DFT results

rock-salt LaP (space group Fm-3m) (-1.5% uniaxial strain along [001]) was studied in LDA (VWN), where its DOS within ~0.2 eV of EF equals 0.103 states/eV per atom.
CsCl-type CaTl (space group Pm-3m) was studied in LDA, where its DOS within ~0.2 eV of EF equals 0.479 states/eV per atom and its Fermi velocity averaged over the Fermi surface equals 9.117 10⁵ m/s.
trigonal C1 Mo1 Ti1 (space group P3m1) was studied in RPBE, where its DOS within ~0.2 eV of EF equals 0.623 states/eV per atom, its Fermi velocity averaged over the Fermi surface equals 2.067 10⁵ m/s, its Drude ħω_p (rms average over x, y and z) equals 2.286 eV, its ωp (basal plane) equals 2.258 eV, its Drude plasma frequency for light polarized along c equals 2.340 eV and its ⟨ρλ⟩ (orientational average) equals 18.98 10⁻¹⁶ Ω m².
Within PBE, GaSbBP3 (space group P3m1) (on the lattice of GaAlBP3) is found to have a DOS within ~0.2 eV of EF of 0.522 states/eV per atom.
hexagonal N1 Nb1 (space group P-62m) was studied in PBE, where its DOS within ~0.2 eV of EF equals 0.152 states/eV per atom.
hexagonal ordered Hf0.5Zr0.5N (space group P-6m2) was studied in LDA, where its DOS within ~0.2 eV of EF equals 0.253 states/eV per atom and its Fermi velocity averaged over the Fermi surface equals 5.104 10⁵ m/s.
tetragonal Bi1 Hg1 Mg1 (space group P4/nmm) was studied in r2SCAN (remark: doubtful), where its DOS within ~0.2 eV of EF equals 0.363 states/eV per atom.
rhombohedral Ge1 Mo1 Ti1 (space group R3m) was studied in r2SCAN, where its DOS within ~0.2 eV of EF equals 0.772 states/eV per atom, its Fermi velocity averaged over the Fermi surface equals 1.933 10⁵ m/s, its Drude ħω_p (rms average over x, y and z) equals 2.185 eV, its ωp (basal plane) equals 2.299 eV, its Drude plasma frequency for light polarized along c equals 1.936 eV and its ⟨ρλ⟩ (orientational average) equals 23.61 10⁻¹⁶ Ω m².
D022 VAl3 (under biaxial strain of +1% in the (001) plane) was studied in RPBE (remark: doubtful), where its DOS within ~0.2 eV of EF equals 0.204 states/eV per atom.
Within r2SCAN, TaTiC (space group R3m) (on the lattice of ZrTiC) is found to have a DOS within ~0.2 eV of EF of 0.697 states/eV per atom and a Fermi velocity averaged over the Fermi surface of 3.663 10⁵ m/s.
Lu (space group P63/mmc) (+3% biaxial strain in the (0001) plane, other dimensions held) was studied in revPBE, where its DOS within ~0.2 eV of EF equals 1.663 states/eV per atom and its Fermi velocity averaged over the Fermi surface equals 3.056 10⁵ m/s.
PtAl2 (space group Fm-3m) (on the lattice of PtSn2) was studied in LDA, where its DOS within ~0.2 eV of EF equals 0.459 states/eV per atom and its Fermi velocity averaged over the Fermi surface equals 9.171 10⁵ m/s.
tetragonal C1 Hf1 N1 Ti1 (space group P4/mmm) was studied in WC, where its DOS within ~0.2 eV of EF equals 0.285 states/eV per atom and its Fermi velocity averaged over the Fermi surface equals 6.860 10⁵ m/s.
hexagonal NbB2 was studied in r2SCAN, where its DOS within ~0.2 eV of EF equals 0.332 states/eV per atom, its Fermi velocity averaged over the Fermi surface equals 8.486 10⁵ m/s, its Drude ħω_p (rms average over x, y and z) equals 8.679 eV, its ωp (basal plane) equals 8.555 eV, its Drude plasma frequency for light polarized along c equals 8.922 eV and its ⟨ρλ⟩ (orientational average) equals 5.985 10⁻¹⁶ Ω m².
CsCl-type ScRu was studied in PBEsol, where its DOS within ~0.2 eV of EF equals 0.896 states/eV per atom, its Fermi velocity averaged over the Fermi surface equals 5.319 10⁵ m/s, its polycrystalline shear modulus in the Voigt-Reuss-Hill approximation equals 57.10 GPa, its isotropic Young's modulus in the Voigt–Reuss–Hill (VRH) scheme equals 152.7 GPa, its elastic stiffness coefficient c11 equals 257.2 GPa and its elastic stiffness coefficient c12 equals 105.6 GPa. Experimentally, ScRu (Pm-3m) has a Young's modulus of 155 GPa (B2).
tetragonal Ge2 Ru1 (space group I4/mmm) was studied in PBEsol, where its DOS within ~0.2 eV of EF equals 0.930 states/eV per atom, its Fermi velocity averaged over the Fermi surface equals 3.754 10⁵ m/s, its spin polarization ratio near the Fermi energy equals -19.86 % and its maximum atom-resolved spin moment equals 0.224 μB.
Within LDA+SOC, cubic Ir3 Zr1 (space group Pm-3m) (using the TaIr3 cell parameters) is found to have a DOS within ~0.2 eV of EF of 0.652 states/eV per atom and a Fermi velocity averaged over the Fermi surface of 5.281 10⁵ m/s.
Within WC, trigonal Al3 Cu1 Ni1 (space group P3m1) is found to have a DOS within ~0.2 eV of EF of 0.198 states/eV per atom.
trigonal C3 Ti1 Zr2 (space group P-3m1) was studied in rev-vdW-DF2, where its DOS within ~0.2 eV of EF equals 0.153 states/eV per atom.
CsCl-type VRu was studied in PBEsol, where its DOS within ~0.2 eV of EF equals 1.530 states/eV per atom, its Fermi velocity averaged over the Fermi surface equals 3.141 10⁵ m/s, its Drude ħω_p (rms average over x, y and z) equals 6.037 eV and its ⟨ρλ⟩ (orientational average) equals 5.059 10⁻¹⁶ Ω m².
Within PBE, rhombohedral Al2 Ta3 Ti3 (space group R32) is found to have a DOS within ~0.2 eV of EF of 1.389 states/eV per atom.
Within revTPSS, orthorhombic La1 Pd1 (space group Cmcm) is found to have a DOS within ~0.2 eV of EF of 0.748 states/eV per atom and a Fermi velocity averaged over the Fermi surface of 4.948 10⁵ m/s.
rock-salt ZrC was studied in PBEsol, where its DOS within ~0.2 eV of EF equals 0.157 states/eV per atom, its Fermi velocity averaged over the Fermi surface equals 5.510 10⁵ m/s, its polycrystalline shear modulus in the Voigt-Reuss-Hill approximation equals 168.6 GPa, its isotropic Young's modulus in the Voigt–Reuss–Hill (VRH) scheme equals 408.7 GPa, its elastic stiffness coefficient c11 equals 496.7 GPa and its elastic stiffness coefficient c12 equals 106.5 GPa. When it is measured, the shear modulus is 168 GPa (average shear modulus), the Young's modulus is 402 GPa (before irradiation), the C11 is 472 GPa (rock salt, single crystal) and the C12 is 98.7 GPa (cubic, single crystal, 298 K).
Within r2SCAN, Nb2CAs MAX phase is found to have a DOS within ~0.2 eV of EF of 0.326 states/eV per atom.
Within LDA, tetragonal Au1 Hf2 (space group I4/mmm) (under biaxial strain of +2.4% in the (001) plane) is found to have a DOS within ~0.2 eV of EF of 0.425 states/eV per atom and a Fermi velocity averaged over the Fermi surface of 4.273 10⁵ m/s.
Within PBEsol, white tin (Sn) (at 3 GPa) is found to have a DOS within ~0.2 eV of EF of 0.442 states/eV per atom, a Fermi velocity averaged over the Fermi surface of 13.35 10⁵ m/s, a Drude ħω_p (rms average over x, y and z) of 9.422 eV, an ωp (basal plane) of 9.672 eV, a Drude plasma frequency for light polarized along c of 8.899 eV and a ⟨ρλ⟩ (orientational average) of 8.012 10⁻¹⁶ Ω m².
rhombohedral C2 Hf1 Ta1 V1 (space group R3m) (using the TiTaVC2 cell parameters) was studied in r2SCAN, where its DOS within ~0.2 eV of EF equals 0.338 states/eV per atom, its Drude ħω_p (rms average over x, y and z) equals 2.678 eV, its ωp (basal plane) equals 2.779 eV, its Drude plasma frequency for light polarized along c equals 2.464 eV, its ⟨ρλ⟩ (orientational average) equals 20.50 10⁻¹⁶ Ω m² and its ρ0λ within the basal plane equals 18.47 10⁻¹⁶ Ω m².
cubic Au1 Ca1 Sb1 (space group F-43m) (using the CaAuBi cell parameters) was studied in LDA, where its DOS within ~0.2 eV of EF equals 0.087 states/eV per atom.
Within RPBE, purple gold (AuAl2) is found to have a DOS within ~0.2 eV of EF of 0.299 states/eV per atom and a Fermi velocity averaged over the Fermi surface of 11.01 10⁵ m/s.
Within LDA (VWN), Heusler ScPd2Sn is found to have a DOS within ~0.2 eV of EF of 0.496 states/eV per atom and a Fermi velocity averaged over the Fermi surface of 4.914 10⁵ m/s.
Within PBE, hexagonal C1 Ga2 S1 (space group P63/mmc) is found to have a DOS within ~0.2 eV of EF of 0.167 states/eV per atom.
tetragonal ordered Hf0.5Ti0.5B (space group P4/mmm) was studied in RPBE, where its DOS within ~0.2 eV of EF equals 0.568 states/eV per atom and its Fermi velocity averaged over the Fermi surface equals 6.192 10⁵ m/s.